At the PBEsol level, alpha-quartz silicon(IV) oxide shows an energy relative to the P41212 structure of 1.49 meV/atom.

At the PBE level, SnF2 (Fm-3m) shows an energy relative to the P41212 structure of 86.21 meV/atom.